We ran SevenNet-l3i5 (machine-learned potential) on CdO (P63mc) and found that its elastic tensor component C44 is 17.80 GPa, its polycrystalline Poisson's ratio ν (Hill average) is 0.406, its polycrystalline P-wave velocity is 4.511 km s⁻¹, its polycrystalline transverse sound velocity is 1.793 km s⁻¹ and its Debye temperature ΘD from the average sound velocity is 234.6 K. As measured, CdO (NaCl structure, Fm-3m) has a Debye temperature of 255 K (diffraction, divalent-ion scattering factors, X-ray Debye-Waller factors).
When PbO (P42/mmc) is calculated with PET-OMat-S (machine-learned potential), the elastic tensor component C44 is 17.76 GPa, the polycrystalline Poisson's ratio ν (Hill average) is 0.338, the polycrystalline P-wave velocity is 3.048 km s⁻¹, the polycrystalline transverse sound velocity is 1.509 km s⁻¹ and the Debye temperature ΘD from the average sound velocity is 182.7 K.